DFT results

Compound, Symmetry, Theory, in-plane strain for the best match to the AlN(0001) substrate without symmetry breaking [%], MCIA on AlN(0001) (mismatch ≤ 2%) [Å²], ε_misfit for the best simple lattice match to AlN(0001) without symmetry breaking [%], Lattice mismatch strain with the AlN(0001) substrate at the best simple match [%]
N4 Ti1 W3, Pm3̄m, r²SCAN, 2.1, 226, 2.1, 2.1